PBE+U run on BaVSi2O7 (Cmcm) finished: net moment = 0.1 μB per atom